Computed values

1. gas-phase dissociative electron attachment e⁻ + GeH3(OiPr) → GeH3⁻ + OiPr: CCSD(T)//ωB97X-D3(BJ) (remark: not checked against measurements) reaction threshold energy from thermochemistry at 0 K 2.24 eV
2. gas-phase dissociative ionization e⁻ + SiMe2F → SiMe2 + F⁺ + 2 e⁻: CCSD(T)//ωB97X-D3(BJ) (remark: not checked against measurements) reaction threshold energy from thermochemistry at 0 K 22.81 eV
3. gas-phase dissociative ionization e⁻ + WCp2H → WCpH + Cp⁺ + 2 e⁻: r2SCAN-D4//ωB97X-D3(BJ) (remark: not checked against measurements) reaction threshold energy from thermochemistry at 0 K 13.44 eV
4. gas-phase dissociative ionization e⁻ + SiMe(OMe) → SiMe + OCH3⁺ (rearranged) + 2 e⁻: r2SCAN-D4//ωB97X-D3(BJ) (remark: not checked against measurements) reaction threshold energy from thermochemistry at 0 K 11.90 eV